According to r²SCAN, the (010) facet of Mn2Ir (Cmcm) (Mn termination above Ir) has an outward displacement of the outermost Mn atoms relative to the slab centre of 0.15 angstrom.
According to r²SCAN, the (001) facet of La2(HPO3)3·H2O (C2/c) (H termination above O) has an outward displacement of the outermost H atoms relative to the slab centre of 0.09 angstrom.